Simulation summary

According to r2SCAN+U, Mn7F18 (space group No. 2) has a width of the fully spin-polarized energy window below the VBM of 3.15 eV and an opposite-spin conduction band edge above the CBM of 3.08 eV.

At the r2SCAN+U level, huntite-type LaFe3(BO3)4 shows an average spin moment per Fe atom including induced moments of 5 Bohr magnetons.

According to r2SCAN meta-GGA, Y-211 (BaY2CuO5) has a VB1–VB2 splitting in the spin channel of the VBM of 0.00 eV.

According to r2SCAN+rVV10, hexagonal ZnIn2S4 (space group No. 186) has a formation enthalpy of -0.76 eV atom⁻¹.